Relaxed structures from a DFT study of interstitial O near the interface of SiO2 on 4H-SiC(11-20)

They can include metastable forms and reference structures, such as a clean host or a free molecule. Learned potentials proposed many of the starting structures, and made any amorphous part.

A periodic cell (C80H4O58Si106, charge -1, net moment 1 μB), relaxed in r2SCAN:
248
Lattice="10.6618 0 0 0 10.0772 0 0.455 0.5969 26.1351" pbc="T T T"
C 8.098 2.111 0.519
Si 2.8 0.151 0.611
C 2.823 2.075 0.571
C 6.413 9.516 0.618
Si 8.114 0.209 0.712
Si 4.564 5.186 0.717
C 4.546 7.075 0.659
C 10.043 7.219 0.739
Si 6.337 7.621 0.663
C 1.079 9.511 0.747
Si 1.016 2.631 0.753
Si 6.325 2.722 0.765
C 0.927 4.528 0.77
C 6.331 4.594 0.811
Si 9.914 5.35 0.78
Si 1.168 7.668 0.883
Si 9.016 2.729 2.133
Si 5.442 0.15 2.161
Si 0.121 0.172 2.218
Si 3.691 2.668 2.179
C 3.678 4.552 2.237
C 7.264 7.108 2.22
Si 3.712 7.713 2.248
Si 9.041 7.771 2.232
C 3.668 9.617 2.189
C 9.009 9.659 2.226
C 5.456 2.039 2.255
C 0.117 2.057 2.251
C 9.022 4.621 2.265
Si 1.904 5.162 2.284
Si 7.242 5.224 2.306
C 1.976 7.033 2.368
Si 2.795 0.17 3.745
C 2.788 2.062 3.734
C 8.129 2.091 3.717
C 6.351 9.619 3.722
Si 8.122 0.198 3.757
Si 1.006 2.683 3.79
Si 6.345 2.685 3.782
C 1.011 4.565 3.816
C 6.343 4.575 3.812
Si 4.571 5.202 3.783
Si 9.903 5.215 3.807
C 4.605 7.102 3.773
C 9.909 7.118 3.78
Si 1.03 7.722 3.822
Si 6.373 7.734 3.765
C 1.021 9.612 3.758
Si 0.128 0.173 5.307
Si 5.458 0.172 5.286
C 0.123 2.065 5.321
C 5.458 2.066 5.313
Si 3.678 2.688 5.293
Si 9.011 2.699 5.294
C 3.681 4.579 5.318
C 9.012 4.586 5.333
Si 1.906 5.208 5.343
Si 7.235 5.213 5.34
C 1.915 7.104 5.345
C 7.246 7.11 5.308
Si 3.693 7.729 5.31
Si 9.018 7.739 5.316
C 3.682 9.618 5.288
C 9.007 9.631 5.295
Si 2.793 0.175 6.838
Si 8.122 0.182 6.841
C 2.789 2.07 6.832
C 8.121 2.076 6.837
C 4.578 7.108 6.842
C 9.907 7.114 6.848
Si 6.353 7.735 6.847
C 1.014 9.623 6.845
C 6.345 9.624 6.829
Si 1.011 2.694 6.867
Si 6.343 2.695 6.86
C 1.016 4.583 6.877
C 6.347 4.585 6.87
Si 4.571 5.213 6.863
Si 9.902 5.218 6.874
Si 1.022 7.734 6.871
C 5.453 2.075 8.394
C 10.783 2.077 8.405
Si 3.675 2.696 8.383
Si 9.007 2.702 8.394
C 3.682 4.585 8.398
C 9.015 4.59 8.406
Si 1.906 5.217 8.421
Si 7.238 5.219 8.411
C 1.912 7.113 8.399
C 7.242 7.115 8.38
Si 3.688 7.734 8.382
Si 9.018 7.74 8.386
C 3.678 9.623 8.374
C 9.007 9.63 8.374
Si 5.454 10.257 8.381
Si 10.785 10.259 8.392
C 2.782 2.072 9.907
C 8.115 2.083 9.928
Si 6.339 2.703 9.948
C 6.352 4.591 9.948
Si 4.574 5.216 9.946
C 4.583 7.11 9.902
C 9.914 7.117 9.906
Si 1.024 7.74 9.938
Si 6.357 7.74 9.922
C 1.007 9.633 9.926
C 6.339 9.632 9.916
Si 2.785 10.255 9.921
Si 8.117 10.265 9.919
Si 1.006 2.703 9.961
C 1.02 4.59 9.962
Si 9.905 5.223 9.958
Si 3.664 2.697 11.448
C 7.268 7.121 11.442
Si 3.696 7.726 11.44
Si 9.041 7.749 11.445
C 8.998 9.642 11.443
C 5.441 2.085 11.486
C 10.768 2.097 11.512
Si 8.997 2.716 11.482
C 3.683 4.578 11.48
C 9.027 4.599 11.499
Si 1.911 5.224 11.518
Si 7.249 5.222 11.496
C 1.924 7.116 11.461
C 3.672 9.618 11.452
Si 5.436 10.269 11.461
Si 10.775 10.273 11.474
C 2.732 2.053 12.919
C 4.641 7.055 12.908
C 8.085 2.085 13.007
Si 4.583 5.177 13.037
C 9.941 7.13 12.953
Si 1.058 7.749 13.015
Si 6.38 7.755 12.966
C 0.996 9.625 12.994
C 6.299 9.651 12.986
Si 2.756 10.249 12.991
Si 8.076 10.266 12.982
Si 1.014 2.748 13.072
Si 6.331 2.716 13.052
C 1.061 4.642 13.097
C 6.367 4.596 13.05
Si 9.921 5.248 13.077
Si 3.841 7.696 14.408
C 8.979 9.585 14.43
Si 3.559 2.615 14.451
Si 8.979 2.781 14.481
C 2.059 7.225 14.54
C 7.266 7.184 14.505
Si 9.031 7.74 14.471
C 3.714 9.541 14.477
Si 10.683 10.236 14.483
C 10.725 2.04 14.555
C 5.35 2.061 14.57
C 3.698 4.518 14.617
C 9.03 4.658 14.624
Si 7.303 5.319 14.551
Si 5.442 10.242 14.583
Si 1.934 5.342 14.69
H 8.496 9.943 15.345
H 2.874 2.083 15.643
O 9.886 7.054 15.66
O 4.753 7.288 15.737
O 3.054 9.5 15.8
O 6.192 9.487 15.839
O 5.485 2.722 15.878
O 6.397 5.06 15.893
O 0.564 9.532 15.851
O 8.491 2.202 15.954
O 0.401 2.318 15.97
Si 4.97 4.306 16.002
O 0.965 5.076 15.955
Si 6.296 7.837 15.969
Si 1.757 8.442 15.951
Si 10.04 5.475 16.345
Si 9.745 2.603 16.941
O 9.659 4.144 17.314
O 1.7 7.665 17.347
O 4.329 4.608 17.445
O 6.934 7.49 17.422
O 9.851 6.356 17.772
O 9.724 1.776 18.316
Si 1.682 7.758 18.948
Si 7.161 8.089 18.918
Si 4.551 4.26 18.995
O 8.559 8.905 19.016
O 5.828 8.993 19.154
O 4.022 2.781 19.291
O 3.261 7.999 19.279
O 6.119 4.317 19.354
O 0.603 8.894 19.379
O 3.726 10.4 19.649
O 1.383 6.435 19.846
Si 9.335 2.022 19.863
O 3.745 5.282 19.927
Si 4.388 8.973 19.872
Si 9.809 9.176 20.025
O 7.789 2.43 20.063
Si 3.314 1.72 20.248
O 1.724 1.96 20.242
O 7.191 7.05 20.156
O 9.672 0.616 20.562
Si 6.91 3.661 20.604
O 10.176 3.159 20.65
Si 2.45 5.679 20.8
Si 0.978 2.951 21.276
O 7.756 4.825 21.327
O 1.729 4.372 21.409
O 9.702 8.334 21.398
O 4.602 8.608 21.436
Si 7.173 6.304 21.586
O 5.86 3.179 21.719
O 3.716 1.788 21.813
O 3.01 6.572 22.044
O 5.652 6.3 22.169
Si 4.41 7.319 22.39
Si 5.017 2.197 22.655
O 0.981 2.281 22.769
O 8.084 6.959 22.76
Si 8.968 8.309 22.823
O 5.887 0.896 23
O 7.979 9.544 23.145
Si 7.187 0.639 23.923
O 8.072 2.006 23.929
O 4.418 7.85 23.919
O 4.564 2.923 24.019
O 10.035 3.765 24.048
O 10.116 8.251 23.975
Si 0.852 3.116 24.143
O 2.225 3.997 24.324
O 7.585 4.547 24.437
Si 8.638 3.288 24.74
Si 3.643 3.66 25.105
Si 3.961 8.335 25.375
Si 10.295 8.968 25.403
O 6.47 10.463 25.386
O 4.308 5.092 25.531
Si 7.762 5.788 25.498
O 7.443 7.413 25.468
O 0.963 9.943 25.519
O 3.866 9.976 25.473
O 9.145 10.107 25.527
O 0.758 2.442 25.622
H 6.01 2.876 25.739
O 9.372 5.648 25.678
O 2.469 7.733 25.703
H 1.909 5.524 26.036

A periodic cell (C80H4O58Si106), relaxed in r2SCAN:
248
Lattice="10.6618 0 0 0 10.0772 0 0.455 0.5969 26.1351" pbc="T T T"
C 8.105 2.11 0.518
Si 2.806 0.15 0.611
C 2.828 2.074 0.573
C 6.419 9.516 0.615
Si 8.119 0.208 0.71
Si 4.571 5.185 0.716
C 4.552 7.074 0.661
C 10.049 7.218 0.744
Si 6.343 7.621 0.662
C 1.085 9.51 0.748
Si 1.022 2.629 0.754
Si 6.332 2.721 0.766
C 0.934 4.527 0.769
C 6.337 4.593 0.812
Si 9.921 5.349 0.78
Si 1.174 7.667 0.887
Si 9.023 2.729 2.131
Si 5.449 0.15 2.159
Si 0.127 0.171 2.217
Si 3.698 2.667 2.179
C 3.685 4.551 2.238
C 7.27 7.107 2.222
Si 3.719 7.712 2.249
Si 9.046 7.771 2.233
C 3.675 9.616 2.19
C 9.015 9.658 2.225
C 5.463 2.038 2.256
C 0.123 2.056 2.253
C 9.029 4.62 2.266
Si 1.912 5.161 2.283
Si 7.25 5.223 2.305
C 1.983 7.032 2.371
Si 2.802 0.169 3.743
C 2.796 2.062 3.736
C 8.136 2.091 3.718
C 6.358 9.618 3.723
Si 8.129 0.198 3.754
Si 1.014 2.682 3.788
Si 6.353 2.685 3.781
C 1.018 4.564 3.816
C 6.351 4.575 3.813
Si 4.579 5.201 3.781
Si 9.911 5.215 3.805
C 4.612 7.101 3.776
C 9.916 7.117 3.784
Si 1.037 7.721 3.822
Si 6.38 7.734 3.764
C 1.029 9.611 3.759
Si 0.136 0.173 5.304
Si 5.466 0.172 5.283
C 0.131 2.064 5.322
C 5.466 2.065 5.315
Si 3.687 2.688 5.29
Si 9.019 2.699 5.29
C 3.69 4.578 5.32
C 9.021 4.586 5.335
Si 1.915 5.207 5.339
Si 7.244 5.213 5.338
C 1.923 7.103 5.348
C 7.254 7.11 5.312
Si 3.701 7.728 5.309
Si 9.025 7.739 5.316
C 3.691 9.618 5.29
C 9.015 9.63 5.296
Si 2.802 0.175 6.835
Si 8.13 0.181 6.836
C 2.799 2.07 6.834
C 8.13 2.075 6.837
C 4.587 7.108 6.846
Si 6.361 7.735 6.846
C 1.024 9.623 6.846
C 6.354 9.624 6.831
Si 1.021 2.694 6.861
Si 6.352 2.695 6.856
C 1.026 4.582 6.877
C 6.357 4.584 6.873
Si 4.581 5.213 6.859
Si 9.912 5.217 6.868
C 9.916 7.114 6.855
Si 1.031 7.734 6.87
C 5.463 2.074 8.397
C 10.792 2.076 8.405
Si 3.684 2.695 8.378
Si 9.016 2.702 8.386
C 3.693 4.584 8.4
C 9.025 4.59 8.407
Si 1.917 5.216 8.413
Si 7.248 5.219 8.407
C 1.921 7.112 8.403
C 7.252 7.115 8.387
Si 3.697 7.734 8.38
Si 9.027 7.74 8.388
C 3.688 9.623 8.377
C 9.017 9.629 8.374
Si 5.463 10.256 8.377
Si 10.794 10.259 8.384
C 2.791 2.071 9.909
C 8.124 2.082 9.926
Si 6.348 2.701 9.943
Si 4.586 5.216 9.94
Si 9.919 5.223 9.946
C 4.592 7.11 9.909
C 9.924 7.118 9.923
Si 1.036 7.741 9.936
Si 6.366 7.741 9.922
C 1.017 9.633 9.924
C 6.348 9.632 9.919
Si 2.795 10.254 9.918
Si 8.126 10.262 9.908
Si 1.017 2.702 9.952
C 1.032 4.589 9.959
C 6.364 4.59 9.952
Si 3.672 2.694 11.443
Si 3.707 7.726 11.44
C 9.008 9.64 11.439
C 5.448 2.084 11.488
C 10.776 2.096 11.513
Si 9.007 2.716 11.465
C 3.699 4.577 11.482
C 9.039 4.601 11.495
Si 1.93 5.224 11.5
Si 7.258 5.224 11.491
C 1.931 7.115 11.469
C 7.278 7.121 11.456
Si 9.049 7.75 11.455
C 3.681 9.617 11.459
Si 5.443 10.267 11.458
Si 10.785 10.271 11.46
C 2.741 2.05 12.922
C 4.65 7.054 12.919
C 8.081 2.086 12.987
Si 6.33 2.716 13.046
Si 4.597 5.178 13.033
Si 9.946 5.244 13.037
C 9.944 7.128 13.007
Si 1.072 7.75 13.02
Si 6.386 7.755 12.972
C 1.006 9.623 12.984
C 6.308 9.648 12.99
Si 2.768 10.246 12.994
Si 8.075 10.276 12.952
Si 1.027 2.744 13.06
C 1.077 4.641 13.083
C 6.387 4.598 13.059
Si 3.849 7.695 14.418
C 8.985 9.631 14.405
C 10.727 2.038 14.548
Si 3.568 2.61 14.451
Si 8.978 2.718 14.456
C 7.275 7.181 14.541
Si 8.991 7.808 14.466
C 3.722 9.537 14.49
Si 10.707 10.242 14.457
C 5.358 2.059 14.571
C 3.714 4.515 14.616
C 9.047 4.609 14.584
Si 1.97 5.341 14.648
Si 7.298 5.318 14.561
C 2.062 7.222 14.556
Si 5.451 10.24 14.584
H 8.5 9.975 15.324
H 2.879 2.085 15.645
O 4.758 7.275 15.745
O 3.093 9.473 15.831
O 6.2 9.488 15.843
O 0.62 9.591 15.828
O 8.471 2.179 15.943
O 5.491 2.716 15.881
O 0.951 5.045 15.895
O 6.418 5.041 15.909
O 9.888 7.459 15.852
O 0.37 2.318 15.979
Si 4.977 4.298 16.014
Si 6.284 7.843 16.005
Si 1.767 8.453 15.969
Si 10.011 5.057 16.149
O 9.402 6.456 16.784
Si 9.71 2.488 16.971
O 9.668 4.058 17.375
O 4.326 4.602 17.448
O 1.641 7.677 17.366
O 6.878 7.514 17.474
O 9.67 1.683 18.341
Si 4.544 4.245 19.002
Si 1.727 7.802 18.969
Si 7.151 8.122 18.96
O 8.605 8.851 19.017
O 3.319 7.995 19.238
O 5.86 9.08 19.206
O 4.057 2.748 19.277
O 6.112 4.332 19.36
O 0.635 8.923 19.416
O 3.664 10.385 19.672
O 1.386 6.463 19.824
Si 9.298 1.987 19.898
O 3.703 5.24 19.928
Si 4.401 8.995 19.891
O 7.761 2.426 20.062
Si 9.826 9.16 20.06
O 1.727 2.011 20.227
O 7.167 7.068 20.18
Si 3.31 1.729 20.256
O 9.638 0.591 20.607
O 10.154 3.14 20.633
Si 6.896 3.668 20.614
Si 2.425 5.683 20.803
Si 0.957 2.965 21.279
O 7.756 4.833 21.317
O 1.656 4.41 21.415
O 9.714 8.297 21.413
O 4.597 8.603 21.444
Si 7.159 6.304 21.605
O 5.848 3.194 21.728
O 3.715 1.798 21.816
O 2.996 6.582 22.03
O 5.635 6.286 22.172
Si 4.4 7.314 22.399
Si 5.019 2.196 22.665
O 0.975 2.284 22.761
O 8.072 6.956 22.774
Si 8.969 8.298 22.841
O 5.898 0.897 22.989
O 7.988 9.544 23.138
Si 7.194 0.638 23.921
O 8.078 2.006 23.925
O 4.413 7.844 23.922
O 4.57 2.913 24.031
O 10.039 3.765 24.045
O 10.12 8.241 23.985
Si 0.856 3.116 24.144
O 2.234 3.99 24.316
O 7.59 4.547 24.436
Si 8.643 3.288 24.741
Si 3.648 3.658 25.11
Si 3.964 8.334 25.381
Si 10.3 8.966 25.409
O 6.476 10.46 25.381
O 4.313 5.091 25.531
Si 7.768 5.786 25.5
O 7.45 7.412 25.469
O 0.968 9.941 25.521
O 3.873 9.975 25.474
O 9.15 10.105 25.525
O 0.763 2.442 25.622
H 6.016 2.874 25.741
O 9.378 5.646 25.678
O 2.473 7.731 25.707
H 1.917 5.522 26.035

A periodic cell (C80H4O58Si106), relaxed in r2SCAN:
248
Lattice="10.6618 0 0 0 10.0772 0 0.455 0.5969 26.1351" pbc="T T T"
C 8.106 2.106 0.518
Si 2.807 0.148 0.607
C 2.833 2.072 0.569
C 6.42 9.512 0.618
Si 8.12 0.205 0.711
Si 4.573 5.184 0.714
C 4.553 7.073 0.658
C 10.05 7.216 0.744
Si 6.345 7.617 0.661
C 1.085 9.509 0.747
Si 1.027 2.63 0.756
Si 6.333 2.719 0.764
C 0.936 4.527 0.77
C 6.339 4.59 0.81
Si 9.922 5.347 0.778
Si 1.175 7.666 0.884
Si 9.024 2.728 2.13
Si 5.448 0.149 2.159
Si 0.128 0.172 2.217
Si 3.7 2.667 2.176
C 3.686 4.551 2.236
C 7.27 7.106 2.222
Si 3.719 7.712 2.246
Si 9.047 7.77 2.233
C 3.674 9.616 2.189
C 9.016 9.658 2.227
C 5.464 2.037 2.256
C 0.125 2.056 2.254
C 9.029 4.619 2.264
Si 1.913 5.162 2.282
Si 7.25 5.222 2.303
C 1.983 7.033 2.37
Si 2.801 0.171 3.742
C 2.796 2.063 3.735
C 8.136 2.092 3.718
C 6.357 9.619 3.724
Si 8.128 0.199 3.755
Si 1.014 2.684 3.789
Si 6.352 2.686 3.78
C 1.018 4.566 3.816
C 6.35 4.576 3.811
Si 4.578 5.203 3.779
Si 9.91 5.216 3.804
C 4.611 7.103 3.774
C 9.915 7.118 3.784
Si 1.036 7.723 3.821
Si 6.379 7.735 3.763
C 1.028 9.613 3.761
Si 0.133 0.176 5.306
Si 5.464 0.175 5.283
C 0.13 2.067 5.325
C 5.465 2.068 5.316
Si 3.685 2.691 5.29
Si 9.017 2.701 5.292
C 3.687 4.581 5.318
C 9.019 4.588 5.332
Si 1.913 5.211 5.338
Si 7.242 5.216 5.335
C 1.921 7.107 5.348
C 7.252 7.113 5.311
Si 3.699 7.732 5.307
Si 9.023 7.742 5.314
C 3.688 9.621 5.29
C 9.013 9.633 5.299
Si 2.798 0.179 6.836
Si 8.127 0.186 6.839
C 2.796 2.074 6.835
C 8.127 2.08 6.841
C 4.583 7.113 6.845
Si 6.357 7.74 6.843
C 6.35 9.629 6.833
Si 1.018 2.698 6.863
Si 6.349 2.699 6.856
C 1.022 4.587 6.875
C 6.353 4.589 6.87
Si 4.577 5.218 6.856
Si 9.909 5.222 6.865
C 9.912 7.119 6.853
Si 1.028 7.739 6.869
C 1.02 9.628 6.85
C 5.459 2.081 8.399
C 10.789 2.082 8.411
Si 3.681 2.701 8.379
Si 9.012 2.708 8.392
C 3.688 4.59 8.397
C 9.02 4.596 8.402
Si 1.913 5.223 8.41
Si 7.243 5.226 8.402
C 1.917 7.119 8.403
C 7.247 7.121 8.383
Si 3.693 7.74 8.379
Si 9.022 7.747 8.384
C 3.683 9.629 8.379
C 9.012 9.637 8.381
Si 5.459 10.263 8.379
Si 10.79 10.265 8.391
C 2.788 2.079 9.912
C 8.12 2.09 9.938
Si 6.343 2.709 9.945
C 6.357 4.598 9.944
Si 4.58 5.224 9.935
Si 9.912 5.231 9.935
C 4.586 7.118 9.907
C 9.918 7.127 9.917
Si 1.029 7.749 9.935
Si 6.361 7.749 9.916
C 1.011 9.642 9.934
C 6.343 9.639 9.922
Si 2.79 10.262 9.921
Si 8.12 10.272 9.918
Si 1.012 2.71 9.958
C 1.026 4.598 9.956
Si 3.669 2.703 11.446
C 7.272 7.132 11.446
Si 3.7 7.736 11.437
Si 9.042 7.764 11.447
C 5.448 2.093 11.493
C 10.772 2.105 11.524
Si 9.002 2.722 11.483
C 3.693 4.585 11.476
C 9.029 4.607 11.478
Si 1.925 5.233 11.494
Si 7.249 5.234 11.478
C 1.926 7.126 11.468
C 3.676 9.626 11.462
C 9.001 9.655 11.456
Si 5.44 10.278 11.461
Si 10.78 10.282 11.476
C 2.736 2.059 12.927
C 4.64 7.063 12.914
C 8.095 2.102 13.037
C 6.374 4.604 13.041
Si 4.588 5.186 13.024
Si 9.94 5.263 12.995
C 9.944 7.146 12.98
Si 1.068 7.765 13.018
Si 6.375 7.77 12.959
C 0.998 9.64 13.009
C 6.302 9.663 12.995
Si 2.764 10.255 12.999
Si 8.076 10.281 12.986
Si 6.332 2.721 13.055
Si 1.02 2.751 13.073
C 1.071 4.649 13.074
Si 3.847 7.702 14.417
C 8.981 9.617 14.449
Si 3.566 2.615 14.455
Si 8.994 2.785 14.508
C 9.038 4.667 14.548
Si 7.278 5.341 14.523
C 7.26 7.199 14.504
Si 9.005 7.781 14.472
C 3.714 9.544 14.495
Si 10.698 10.246 14.501
C 5.356 2.065 14.578
C 10.729 2.059 14.598
C 3.709 4.519 14.613
Si 1.97 5.342 14.64
C 2.059 7.226 14.555
Si 5.444 10.245 14.594
H 8.49 9.967 15.364
H 2.878 2.093 15.65
O 4.756 7.286 15.747
O 9.775 7.098 15.766
O 3.059 9.496 15.826
O 5.485 2.723 15.888
O 0.918 5.066 15.874
O 6.412 5.051 15.876
Si 10.012 5.497 15.928
O 0.564 9.524 15.864
O 6.198 9.49 15.85
O 0.393 2.387 16.015
O 8.501 2.368 16.042
Si 4.977 4.308 16.01
Si 6.295 7.841 15.986
Si 1.767 8.441 15.978
Si 9.775 2.541 17.05
O 4.335 4.621 17.444
O 9.384 5.224 17.422
O 6.951 7.474 17.425
O 1.629 7.641 17.364
O 9.817 3.944 17.938
O 9.761 1.597 18.344
Si 7.181 8.057 18.935
Si 4.551 4.261 18.998
Si 1.729 7.782 18.97
O 8.63 8.79 19.005
O 3.309 8.03 19.215
O 5.882 9.001 19.163
O 3.972 2.803 19.287
O 6.124 4.283 19.336
O 0.639 8.899 19.421
O 3.798 10.414 19.651
O 1.411 6.443 19.831
Si 9.333 1.949 19.889
O 3.768 5.307 19.922
Si 4.434 8.977 19.871
O 7.796 2.405 20.015
Si 9.829 9.124 20.064
O 7.181 7.011 20.161
Si 3.324 1.712 20.258
O 1.724 1.893 20.256
O 9.612 0.546 20.615
Si 6.922 3.63 20.587
O 10.177 3.078 20.674
Si 2.459 5.659 20.797
Si 0.99 2.904 21.284
O 7.763 4.795 21.313
O 1.732 4.337 21.357
O 9.721 8.262 21.418
O 4.609 8.569 21.423
Si 7.168 6.267 21.599
O 5.874 3.143 21.697
O 3.722 1.789 21.82
O 3.003 6.551 22.044
O 5.645 6.263 22.173
Si 4.409 7.292 22.395
Si 5.031 2.183 22.661
O 1.006 2.263 22.783
O 8.074 6.93 22.77
Si 8.969 8.275 22.842
O 5.896 0.879 23
O 7.987 9.521 23.141
Si 7.199 0.622 23.923
O 8.08 1.993 23.925
O 4.417 7.841 23.914
O 4.583 2.925 24.016
O 10.044 3.75 24.04
O 10.117 8.227 23.989
Si 0.863 3.109 24.151
O 2.237 3.991 24.32
O 7.595 4.537 24.436
Si 8.646 3.277 24.737
Si 3.655 3.656 25.103
Si 3.966 8.331 25.374
Si 10.299 8.961 25.409
O 6.477 10.452 25.385
O 4.317 5.09 25.529
Si 7.772 5.78 25.497
O 7.454 7.407 25.469
O 0.966 9.939 25.521
O 3.873 9.972 25.47
O 9.148 10.099 25.525
O 0.765 2.441 25.629
H 6.017 2.868 25.741
O 9.382 5.641 25.675
O 2.475 7.73 25.704
H 1.918 5.522 26.035

A periodic cell (C80H4O58Si106), relaxed in r2SCAN:
248
Lattice="10.6618 0 0 0 10.0772 0 0.455 0.5969 26.1351" pbc="T T T"
C 8.111 2.116 0.519
Si 2.814 0.154 0.616
C 2.841 2.078 0.572
C 6.425 9.522 0.615
Si 8.126 0.213 0.711
Si 4.578 5.193 0.724
C 4.559 7.08 0.669
C 10.056 7.222 0.741
Si 6.349 7.627 0.661
Si 1.033 2.633 0.758
Si 6.338 2.726 0.766
C 0.941 4.53 0.768
C 6.342 4.598 0.809
Si 9.928 5.353 0.777
C 1.093 9.514 0.751
Si 1.179 7.67 0.89
Si 9.03 2.73 2.129
Si 0.133 0.172 2.22
Si 5.455 0.15 2.161
Si 3.706 2.668 2.179
C 3.692 4.552 2.24
C 7.277 7.109 2.22
Si 9.053 7.772 2.233
C 3.681 9.617 2.194
C 9.021 9.659 2.226
C 5.47 2.038 2.253
C 0.13 2.056 2.253
C 9.035 4.621 2.259
Si 1.918 5.162 2.282
Si 7.256 5.224 2.301
Si 3.725 7.714 2.256
C 1.989 7.033 2.373
Si 2.807 0.167 3.746
C 2.801 2.059 3.734
C 8.141 2.088 3.713
C 6.364 9.615 3.724
Si 8.134 0.195 3.755
Si 1.02 2.68 3.787
Si 6.359 2.682 3.777
C 1.024 4.562 3.811
C 6.356 4.572 3.805
Si 4.585 5.199 3.782
Si 9.918 5.213 3.797
C 4.618 7.099 3.78
C 9.921 7.115 3.783
Si 1.042 7.719 3.824
Si 6.386 7.731 3.766
C 1.034 9.609 3.761
Si 0.139 0.167 5.305
Si 5.47 0.165 5.284
C 0.134 2.058 5.317
C 5.469 2.058 5.307
Si 3.691 2.682 5.288
Si 9.023 2.692 5.284
C 3.695 4.572 5.317
C 9.026 4.579 5.318
Si 1.921 5.202 5.334
Si 7.25 5.207 5.327
C 7.259 7.103 5.314
Si 3.706 7.723 5.315
Si 9.03 7.733 5.318
C 3.694 9.612 5.292
C 9.019 9.624 5.297
C 1.928 7.098 5.35
Si 2.803 0.165 6.837
Si 8.133 0.17 6.837
C 2.799 2.06 6.829
C 8.13 2.063 6.828
Si 6.354 2.683 6.845
Si 9.917 5.207 6.847
C 1.025 9.614 6.848
C 6.357 9.612 6.832
Si 1.022 2.686 6.854
C 1.031 4.574 6.864
C 6.361 4.573 6.854
Si 4.587 5.203 6.856
C 4.591 7.099 6.853
C 9.919 7.104 6.857
Si 1.035 7.726 6.872
Si 6.366 7.725 6.852
C 5.459 2.056 8.379
C 10.791 2.065 8.395
Si 3.684 2.682 8.372
Si 9.015 2.687 8.375
C 3.697 4.572 8.395
C 9.031 4.575 8.368
Si 1.929 5.207 8.397
Si 7.251 5.204 8.383
C 1.924 7.103 8.406
C 7.254 7.099 8.398
Si 3.7 7.722 8.39
Si 9.03 7.726 8.397
C 3.687 9.61 8.38
C 9.017 9.615 8.379
Si 5.463 10.239 8.377
Si 10.794 10.248 8.388
C 2.788 2.059 9.903
C 8.111 2.055 9.911
Si 1.015 2.69 9.937
Si 6.336 2.678 9.921
C 1.057 4.578 9.934
C 6.351 4.569 9.909
Si 4.585 5.201 9.94
Si 9.943 5.206 9.888
C 4.59 7.093 9.926
C 9.929 7.1 9.937
Si 1.038 7.732 9.943
Si 6.367 7.719 9.943
C 1.015 9.622 9.933
C 6.344 9.605 9.922
Si 2.795 10.239 9.922
Si 8.119 10.237 9.915
Si 3.662 2.683 11.439
Si 8.991 2.679 11.448
C 9.039 4.572 11.363
Si 7.283 5.193 11.408
C 9.005 9.606 11.447
C 5.427 2.042 11.453
C 10.757 2.083 11.482
C 3.737 4.568 11.519
Si 1.913 5.223 11.496
C 1.925 7.115 11.488
C 7.278 7.092 11.487
Si 3.715 7.701 11.469
Si 9.041 7.73 11.48
C 3.673 9.595 11.469
Si 5.441 10.227 11.463
Si 10.771 10.263 11.467
C 2.687 2.054 12.901
Si 9.745 5.252 12.946
C 8.078 1.975 12.984
Si 6.347 2.64 12.973
Si 0.964 2.764 13.025
C 6.641 4.476 13
C 0.96 4.648 13.029
C 4.679 7.026 12.969
Si 1.043 7.765 13.035
C 6.305 9.613 13.01
C 0.967 9.651 13.019
Si 8.084 10.207 12.977
Si 2.735 10.253 12.981
Si 4.698 5.155 13.093
C 9.905 7.13 13.071
Si 6.419 7.715 13.052
C 8.093 4.552 13.947
Si 3.532 2.609 14.41
Si 8.816 2.839 14.448
Si 3.842 7.729 14.429
C 5.334 2.101 14.5
Si 1.885 5.375 14.542
C 3.695 9.573 14.465
C 8.994 9.642 14.484
Si 10.676 10.333 14.511
C 10.65 2.177 14.558
C 3.635 4.508 14.589
C 2.056 7.254 14.551
Si 9.075 7.817 14.641
Si 5.416 10.291 14.561
C 7.283 7.305 14.708
Si 7.452 5.572 15.278
H 8.472 10.035 15.367
H 2.919 2.064 15.635
O 0.692 5.152 15.622
O 5.542 2.8 15.777
O 4.717 7.437 15.8
O 3.047 9.528 15.796
O 0.471 2.519 15.909
O 0.596 9.65 15.876
O 6.138 9.666 15.898
Si 4.811 4.283 16.023
O 6.082 5.239 16.033
O 9.993 7.267 15.954
Si 1.738 8.493 15.961
O 8.63 2.761 16.092
Si 6.228 8.031 16.068
O 8.519 5.444 16.476
Si 10.108 5.683 16.503
Si 9.989 2.974 17.018
O 1.64 7.689 17.366
O 4.09 4.443 17.453
O 6.83 7.677 17.528
O 10.318 4.475 17.644
O 9.841 2.038 18.31
Si 4.451 4.18 18.999
Si 1.748 7.856 18.974
Si 7.105 8.284 19.008
O 8.592 8.945 19.016
O 3.354 7.998 19.222
O 4.158 2.635 19.312
O 6.015 4.413 19.318
O 5.818 9.258 19.259
O 0.64 8.982 19.38
Si 9.326 2.153 19.838
O 1.372 6.537 19.842
O 3.45 10.354 19.802
O 7.765 2.546 19.926
Si 4.358 9.053 19.932
O 3.56 5.107 19.951
Si 9.837 9.27 20.029
O 1.731 2.22 20.239
O 7.113 7.212 20.205
Si 3.27 1.762 20.313
O 9.658 0.722 20.484
Si 6.864 3.738 20.531
O 10.097 3.244 20.739
Si 2.366 5.716 20.838
O 7.728 4.913 21.215
Si 0.912 3.072 21.339
O 9.731 8.438 21.402
O 1.528 4.545 21.549
O 4.604 8.631 21.466
Si 7.154 6.369 21.584
O 5.882 3.209 21.685
O 3.706 1.856 21.86
O 3.011 6.621 22.018
O 5.645 6.314 22.186
Si 4.409 7.339 22.412
Si 5.044 2.25 22.658
O 8.115 6.989 22.728
O 0.98 2.301 22.775
Si 8.984 8.349 22.825
O 5.902 0.938 22.991
O 7.978 9.567 23.142
Si 7.193 0.665 23.925
O 8.092 2.022 23.928
O 4.423 7.853 23.936
O 4.62 2.984 24.022
O 10.13 8.269 23.972
O 10.054 3.781 24.063
Si 0.867 3.124 24.162
O 2.249 3.99 24.328
O 7.6 4.56 24.428
Si 8.653 3.302 24.745
Si 3.667 3.672 25.114
Si 3.97 8.34 25.393
Si 10.309 8.975 25.407
O 6.479 10.478 25.385
O 4.311 5.112 25.541
Si 7.771 5.795 25.499
O 7.449 7.419 25.462
O 0.979 9.947 25.524
O 3.881 9.98 25.479
O 9.159 10.112 25.526
O 0.772 2.441 25.632
H 6.025 2.881 25.739
O 9.381 5.659 25.676
O 2.48 7.736 25.711
H 1.924 5.525 26.034
